First-principles data

compound & symmetry & functional & remark & highest Γ-point phonon frequency [1/cm] \\
\hline
NbRh3In2 & P4/mmm & SevenNet-0 (machine-learned potential) & doubtful: it relaxed to a cell whose proportions differ from the given one's by over 8%; without LO-TO splitting & 177 \\
Pd3Ga & Pm-3m & r²SCAN & without LO-TO splitting & 221 \\